DFT results

- Nb2S5 [Cmmm, orthorhombic]: SevenNet-l3i5 (machine-learned potential) (remark: doubtful: it relaxed to a cell whose proportions differ from the given one's by over 8%) energy of formation -0.6 eV/atom
- K2PtCl4 [P4/mmm, tetragonal]: optB88-vdW (remark: doubtful: it includes the strain energy of another functional's geometry) energy of formation -1.7 eV/atom; vs measured: formation enthalpy -1.578 eV/atom (298 K)
- TaMoCo6 [P4/mmm, tetragonal]: DFT (r2SCAN) (remark: doubtful: it includes the strain energy of another functional's geometry) energy of formation 0.1 eV/atom
- Hf4Zr4C3N5 [Cm, monoclinic]: vdW-DF-C09 energy of formation -1.9 eV/atom
- CaPbZr2O6 [P4/mmm, tetragonal]: LAK (remark: doubtful: it includes the strain energy of another functional's geometry) energy of formation -3.1 eV/atom
- SnSi11 [Cm]: DFT (PBE) energy of formation 0.1 eV/atom
- β-CrPO4: DFT (r2SCAN) (remark: not the ground state) energy of formation -2.4 eV/atom
- ZrSiN2O [Cc, monoclinic]: DFT (r2SCAN) energy of formation -2.0 eV/atom
- Mo3Ag [Pm-3n, cubic]: PET-OMAD-S (machine-learned potential) energy of formation 0.4 eV/atom
- ordered Ga0.5Al0.5As0.25Sb0.75 [R3m, rhombohedral]: DFT-LDA (remark: doubtful: it includes the strain energy of another functional's geometry) energy of formation -0.2 eV/atom
- InGa3Se4 [P3m1]: PBE+rVV10L energy of formation -0.5 eV/atom
- TiNbO4 [Pmn21, orthorhombic]: vdW-DF energy of formation -3.0 eV/atom